{"compound": "monoclinic (P21/c) HfO2 with Gd on 12.5% and Ge on 6.25% of cation sites and compensating vacancies on 3.12% of O sites", "system": "0 GPa, Hf26Gd4Ge2O62 quasirandom supercell, single configuration", "method": "r2SCAN+rVV10", "remark": "a more distorted form of the stress-free monoclinic phase is lower", "density [g/cm³]": 9.491, "effective polar optical phonon frequency [cm⁻¹]": 329}
{"compound": "Ni(CH3C(O)CHC(CH2)O)(acac) adsorbed on Ni(111)", "system": "acac: acetylacetonate", "method": "rev-vdW-DF2", "shortest Ni-Ni bond length at the adsorbate/surface interface [Å]": 2.51, "nearest-neighbour C_ads–Ni_surf distance [Å]": 1.98, "nearest-neighbour O_ads–Ni_surf distance [Å]": 2.03, "longest carbon-carbon bond length in the adsorbate [Å]": 1.51, "max. Ni-O bond length (adsorbate) [Å]": 2.01, "max. C-O bond length (adsorbate) [Å]": 1.38}
{"compound": "C at an interstitial site near the interface between (1-100)-oriented 4H-SiC and its SiO2 overlayer", "system": "3.9 Å into the 4H-SiC from interface 1, bonded to 1 C + 2 Si at charge +2, bonded to 1 C + 3 Si at charge -2", "method": "HISS", "remark": "one site in one model; the same calculation in HSE06 missed its lab check", "effective correlation energy U (negative for negative-U behavior), charge state +1 [eV]": 0.76, "effective correlation energy U (negative for negative-U behavior), charge state 0 [eV]": 1.07, "effective correlation energy U (negative for negative-U behavior), charge state -1 [eV]": 0.53}
{"compound": "α-As2Te3", "space_group": "C2/m", "system": "Ru at an interstitial site (Ru_i)", "method": "r2SCAN+rVV10 with HSE06 band edges", "remark": "a lower state may be missing; unreliable, as a larger cell changes the relaxation energy greatly; this method missed its lab check on levels", "Franck–Condon shift for electron capture at charge +1 [eV]": 0.15, "mean phonon energy E_ph for capture of an electron by the +1 charge state [meV]": 14}
{"compound": "β-Si3N4", "system": "Au incorporated on the Si sublattice (Au_Si), charge 0, spin 1/2, about C1 symmetry, nucleus: Au with 4 N at 1.95 to 2.14 Å, part of the defect, 2.14 Å from the atom with the most spin", "method": "PBEsol on HSE06 geometries", "remark": "transition-metal guests' couplings missed their lab check; the ground state is unsure; the orbital term is left out, and may be large", "¹⁹⁷Au isotropic hyperfine coupling constant [MHz]": -57.8, "¹⁹⁷Au anisotropic hyperfine coupling b (A_∥ = a + 2b) [MHz]": 14.7}
{"compound": "a-SiO2 (4.1 OH/nm²)", "system": "reaction Ru(tmm)(CO)3 → Ru(tmm)(CO)2* + CO (Ru(tmm)(CO)3 = tricarbonyl(trimethylenemethane)ruthenium) at a full inhibitor layer of 1,3-dimethylimidazol-2-ylidene (bound by IMe + H* → C5H9N2*; 0.7 per nm²), 10 Pa gas pressure, 1.45 nm² cell", "method": "transition-state theory on rev-vdW-DF2//r2SCAN+rVV10", "remark": "not checked against measurements; from a constrained structure, not a true saddle; one patch of a glass that a learned potential made; the slab has a lower form; with estimated vibrations", "log10 of the net rate per site in s⁻¹ at 150 °C, ignoring competing reactions": -14.4, "log10 of the net rate per site in s⁻¹ at 250 °C, ignoring competing reactions": -12.0, "log10 of the net rate per site in s⁻¹ at 350 °C, ignoring competing reactions": -10.3}
{"compound": "a free-standing (001) film of 6 cation layers cut from polar orthorhombic (Pca21) ZrO2", "system": "polar axis c, 1×2 cell, with 2 × (OH⁻ added on the positive face and H⁺ added on the negative face), doped with 1 Ti for Zr per 53 Å² cell, dopants in the outermost cation layer at the polarization's negative face", "method": "one-shot HSE06 on r2SCAN+rVV10 orbitals and geometries", "remark": "not checked against measurements", "doping reaction energy (reactant: rutile TiO2, by-product: monoclinic ZrO2) [eV per Ti]": -0.343}
{"compound": "thermal ALD of TiAl on Al-terminated γ-TiAl(110) from Ti(CH3CH(CH3)O)4, then Al(N(CH3)2)3, then H2", "system": "doses: 10 Pa for 2 s then 100 Pa for 10 s then 100 Pa for 10 s, with 5 s purges", "method": "a mean-field microkinetic model on r2SCAN+rVV10//rev-vdW-DF2 (worse than guessing on published processes)", "remark": "this model missed its lab check; the model has no sink for the precursor's carbon, so any that stays limits growth; saturation is unsure, as dense layers rebuild the surface; the slab's lower magnetic state isn't used; no growth of TiAl, with solid TiC favoured; that may be false, as this functional puts deposition too far uphill", "net growth per cycle (GPC) of Al at 100 °C [atoms/nm²]": 0.00, "net growth per cycle (GPC) of Ti at 100 °C [atoms/nm²]": 0.00, "net growth per cycle (GPC) of Al at 400 °C [atoms/nm²]": 0.00, "net growth per cycle (GPC) of Ti at 400 °C [atoms/nm²]": 0.00}
{"compound": "amorphous In-Ga-O with In:Ga = 1:1", "system": "O atom (bonded to 1 In and 2 Ga; 2.31 Å from the defect) at an O vacancy holding two H (charge +2; as one H on metal and a hydroxyl; the missing O was bonded to 1 In and 2 Ga; nearest metals Ga at 1.8 Å, Ga at 1.9 Å, In at 2.4 Å, Ga at 3.4 Å and In at 3.8 Å)", "method": "r2SCAN meta-GGA", "remark": "not checked against measurements; a learned potential made the glass; without the cell's charged background, about 0.2 eV higher per unit of positive charge; with the core hole its sign may differ", "initial-state ΔBE(O 1s) vs. the O mean in the defect-free film [eV]": 0.46, "change in the atom's initial-state O 1s binding energy on introducing the defect [eV]": 0.66}
{"compound": "isolated neutral Ne–Y atom pair", "system": "most stable electronic state found", "method": "scalar-relativistic r2SCAN", "gap from the lowest to the next electron configuration found with the atoms 0.25 Å apart [eV]": 0.41, "gap from the lowest to the next electron configuration found with the atoms 0.3 Å apart [eV]": 0.80, "gap from the lowest to the next electron configuration found with the atoms 0.7 Å apart [eV]": 0.62, "gap from the lowest to the next electron configuration found with the atoms 0.8 Å apart [eV]": 0.66, "gap from the lowest to the next electron configuration found with the atoms 0.9 Å apart [eV]": 0.26, "gap from the lowest to the next electron configuration found with the atoms 1 Å apart [eV]": 0.24}
{"compound": "gas-phase dissociation CF2=CFCH=CH2⁺ → CF2CFCHCH⁺ (rearranged) + H", "system": "parent molecule: 1,1,2-trifluoro-1,3-butadiene", "method": "ωB97M-V//ωB97X-D3(BJ)", "remark": "not checked against measurements", "fragmentation energy at 0 K [eV]": 3.12}
{"compound": "elementary step BBB* → B2* + B* at the Al/Sc-terminated (111) surface of Al3Sc", "method": "RPBE//rev-vdW-DF2", "remark": "the surface itself rearranges", "forward barrier E_a,fwd, referenced to the adsorbed reactant [eV]": 0.91}
{"compound": "w-AlN with Zn at 18.8% of the metal sites and charge-balancing vacancies at 6.25% of the N sites", "system": "zero stress, single Al39Zn9N45 SQS, homogeneous polarization switching via the nonpolar h-BN-like phase", "method": "DFT-LDA", "remark": "the same calculation in r2SCAN+rVV10 missed its lab check; real films switch at far lower fields", "ideal coercive field from the steepest point of the switching energy profile, forward [MV/cm]": 25.6, "backward-switching intrinsic E_c, from the steepest gradient of the energy–polarization path [MV/cm]": 23.5}
{"compound": "O diffusion along the coincidence interface of Rh(111) with two sheets of graphene", "system": "13:16 surface unit cell match, twist angle 13.9°, graphene strain -1.6% and -1.6%", "method": "r2SCAN+rVV10", "remark": "the same calculation in r2SCAN missed its lab check; an idealized interface", "relative energy of substitutional O, referenced to the most stable O state there [eV]": 1.63, "relative energy of interstitial O, referenced to the most stable O state there [eV]": 0.00}
{"compound": "TiSi2", "space_group": "Fddd", "system": "freestanding 1.07 nm thick membrane with (001) surface orientation, made, a < b < c, 5 atomic layers thick, T = 300 K, transport along [1-10]", "method": "r2SCAN meta-GGA", "remark": "not checked against measurements; magnetic here, unlike the bulk, perhaps spuriously; functionals differ widely on its moments", "Sharvin conductance per width G_Sh/W at a Fermi-level offset of -0.2 eV [G₀/nm]": 4.97, "Sharvin conductance per width G_Sh/W at a Fermi-level offset of -0.1 eV [G₀/nm]": 4.40, "Sharvin conductance per width G_Sh/W at a Fermi-level offset of +0.1 eV [G₀/nm]": 5.78, "Sharvin conductance per width G_Sh/W at a Fermi-level offset of +0.2 eV [G₀/nm]": 6.16}
{"compound": "Mo(CO)6(g) + 2 SiH3CH3(g) → MoSi2(s) + 6 CO(g) + 2 H2(g) + 2 CH4(g)", "method": "optB88-vdW//rev-vdW-DF2", "remark": "this method missed its lab check, putting depositions too far uphill", "electronic energy of reaction [eV]": 3.20, "reaction free energy at 200 °C with each gas at 1 bar [eV]": -1.35, "reaction free energy at 300 °C with each gas at 1 bar [eV]": -2.24, "reaction free energy at 400 °C with each gas at 1 bar [eV]": -3.11}
{"compound": "CoSi2", "space_group": "Fm-3m", "system": "In incorporated on the Co sublattice (In_Co)", "method": "LAK + defect scattering theory", "remark": "not checked against measurements", "Δρ_0/c in the dilute limit [μΩ cm per at.%]": 5.64}
{"compound": "clean Ru(0001) surface", "system": "reaction Hf(MeCp)2Me(OMe) → C14H19HfO* + H* (by C-H scission; Hf(MeCp)2Me(OMe) = methoxo(methyl)bis(methylcyclopentadienyl)hafnium) at a full inhibitor layer of 3-hexyne (bound by hexyne → C6H9* + ½ H2; 3.2 per nm²), less one molecule per cell,, 10 Pa gas pressure, 1.57 nm² cell", "method": "transition-state theory on rev-vdW-DF2//r2SCAN+rVV10", "remark": "not checked against measurements; with estimated vibrations", "Arrhenius activation energy at 250 °C, relative to the adsorbed state [eV]": 0.75, "log10 of the rate constant from the adsorbed state in s⁻¹ at 250 °C": 3.2, "log10(k_rev/s⁻¹) at 250 °C": 7.7, "log10 of the reaction probability at 250 °C": -11.7}
{"compound": "clean (110)-oriented RuAl surface", "system": "Cl atom (bonded to Si, and to Ru of the surface; one of 2 alike) of intact adsorbed SiMeCl3, surface coverage 1.00 nm⁻²", "method": "r2SCAN+rVV10", "remark": "at best metastable, as a reacted form is lower", "Cl–Si bond length [Å]": 2.07, "adsorbate–surface Cl–Ru bond length [Å]": 2.61, "height above the topmost non-hydrogen atom of the adsorbate-free surface [Å]": 2.7}
{"compound": "a-Al2O3 (7.2 OH/nm²)", "system": "reaction O-[C4H12NSi]* + HfCl4 → O-HfCl3* + [C4H12NSi]Cl at a full inhibitor layer of bis(dimethylamino)dimethylsilane (bound by SiMe2(NMe2)2 + H* → SiC4H12N* + C2H7N; 1.8 per nm²), less one molecule per cell,, 10 Pa gas pressure, 1.11 nm² cell", "method": "transition-state theory on rev-vdW-DF2//r2SCAN+rVV10", "remark": "not checked against measurements; an unconfirmed saddle; one patch of a glass that a learned potential made; the slab has a lower form; with estimated vibrations", "log10 of the net rate per site in s⁻¹ at 150 °C, ignoring competing reactions": -16.2, "log10 of the net rate per site in s⁻¹ at 250 °C, ignoring competing reactions": -10.6, "log10 of the net rate per site in s⁻¹ at 350 °C, ignoring competing reactions": -6.8}
{"compound": "gas-phase dissociative electron attachment e⁻ + Ti(NMe2)2(OH) → Ti(NMe2)2⁻ + OH", "method": "PBE0-D3(BJ)//ωB97X-D3(BJ)", "remark": "not checked against measurements", "thermochemical threshold at 0 K [eV]": 4.85}
{"compound": "Tm-substituted polar orthorhombic ZrO2 with Tm on 12.5% of cation sites and 3.12% of the O sites vacant to compensate it", "system": "0 GPa, Zr28Tm4O62 quasirandom supercell, single configuration, single domain, 1-axis on the long axis, 3-axis on the polarization vector as defined from cubic fluorite", "method": "r2SCAN meta-GGA", "remark": "not checked against measurements; the polar phase is strongly distorted; functionals disagree widely", "piezoelectric charge coefficient (d33) [pm/V]": 0.3, "d33,f of a substrate-clamped film along the c axis [pm/V]": -0.28}
{"compound": "bare Si(001)-2×1 surface with one Sb atom buried just below the reaction site", "system": "reaction SiH2Cl2(g) → SiHCl2* + H* (dissociative adsorption) at the two atoms of one dimer (bare Si and bare Si), lateral cell area of 2.36 nm²", "method": "r2SCAN+rVV10", "ΔE_ZPE of the intrinsic activation barrier (adsorbed state → TS) [eV]": -0.01, "change in the transition-state energy on including ZPE, versus separated reactants [eV]": -0.01, "zero-point correction to E_ads before reaction [eV]": 0.00, "zero-point energy correction to the reaction energy from the separated reactants to the product [eV]": 0.02}
{"compound": "gas-phase reaction BiHCl2 → BiCl2 + H", "method": "a collision-limit estimate on r2SCAN-D4//PBE0-D3(BJ)", "remark": "not checked against measurements", "log10(k∞,max/s⁻¹) at 200 °C": -7.7, "log10(k∞,max/s⁻¹) at 300 °C": -3.5, "log10(k∞,max/s⁻¹) at 400 °C": -0.5}
{"compound": "monoclinic ZrO2", "space_group": "P21/c", "system": "Cd on Zr's site, charge 0, atom: O with 1 O at 1.48 Å and 2 Zr at 2.13 to 2.31 Å, 3.1 Å from the defect", "method": "PBEsol ΔSCF on r2SCAN geometries", "remark": "such values missed their lab check; less sure, as charge may have moved towards the hole", "ΔE_B(O 1s) relative to the same site in the perfect lattice [eV]": 2.57, "O 1s core-level binding energy shift relative to the average over O sites in the perfect crystal [eV]": 2.35}
{"compound": "InGaZnO4", "space_group": "P2/m", "system": "N on O's site next to N on O's site, Ga and Zn ordered in rows, charge +1, Ci but nearly C2h symmetry, atom: one of the defect's two N, with 1 N, 1 Ga and 2 Zn as neighbours", "method": "r2SCAN meta-GGA", "remark": "the defect has a further local mode, which wasn't calculated", "largest wavenumber from the one-atom partial Hessian (rest of the lattice frozen) [cm⁻¹]": 789, "single-atom vibrational frequency along the axis of intermediate stiffness with all other atoms frozen [cm⁻¹]": 636, "Einstein-oscillator wavenumber ν̃_E for one atom vibrating along its axis of smallest force constant in an otherwise rigid lattice [cm⁻¹]": 352}
{"compound": "amorphous In-Ga-O with In:Ga = 3:1", "system": "Ga atom (bonded to 4 O; 3.19 Å from the defect) at an O vacancy (charge 0; the missing O was bonded to 1 In and 2 Ga; nearest metals Ga at 1.6 Å, Ga at 1.9 Å, In at 2.0 Å, Ga at 3.2 Å and In at 3.2 Å)", "method": "r2SCAN meta-GGA", "remark": "such values missed their lab check; a learned potential made the glass", "⁷¹Ga quadrupolar coupling constant C_Q [MHz]": 17.4, "EFG asymmetry parameter η": 0.44}
{"compound": "gaseous InMe(OSiMe3)", "system": "name: methyl(trimethylsiloxo)indium", "method": "ωB97X-D3(BJ)", "center-to-ligand In-C separation [Å]": 2.188, "internuclear separation R(In–O) [Å]": 2.005, "C–In–O angle [deg]": 111}
{"compound": "diamond cubic Si", "space_group": "Fd-3m", "system": "S on Si's site, in the growth that favours it most, with chemical potentials relative to the elements of -1.14 eV for S and 0 eV for Si", "method": "r2SCAN with HSE06 band edges", "remark": "not checked against measurements", "formation energy at the VBM for charge state +2 [eV]": 1.36, "formation energy at the VBM for charge state +1 [eV]": 1.77, "formation energy at the VBM for charge state 0 [eV]": 2.60, "formation energy ΔE_f with the Fermi level at the center of the bandgap [eV]": 2.34}
{"compound": "clean TiN (100) facet", "system": "reaction [C4H9O3P]H* + HfCl4 → [C4H9O3P]HfCl3* + HCl at a full inhibitor layer of butylphosphonic acid (bound by BuPO3H2 → PC4H10O3* + ½ H2; 5.6 per nm²), less one molecule per cell,, slab cell with a surface area of 1.78 nm²", "method": "r2SCAN+rVV10", "remark": "not checked against measurements", "reaction energy from the separated reactants to the adsorbed products [eV]": 0.72}
{"compound": "initially bare NiSi(010) surface (Pnma, shortest axis b) at an adsorbed F coverage of 14.2 nm⁻²", "system": "A = 1.13 nm² per surface cell", "method": "RPBE//r2SCAN+rVV10", "remark": "a rebuilt layer, which a real surface needn't reach; the starting surface has a lower form", "WF [eV]": 6.05, "change in surface work function compared with the surface before modification [eV]": 1.50}
{"compound": "BaTiO3 perovskite", "system": "R3m film in (110) orientation, strained 0% along both in-plane directions, a ≤ b in the pseudocubic basis", "method": "GGA-PBEsol", "remark": "not checked against measurements", "lattice parameter a [Å]": 3.992, "b [Å]": 3.992, "unit cell parameter c [Å]": 3.990, "volume per formula unit [Å³]": 63.60, "average cation–anion–cation bond angle between linked octahedra [deg]": 172.4, "maximum absolute deviation of the lattice angles α, β, γ from 90° [deg]": 0.1}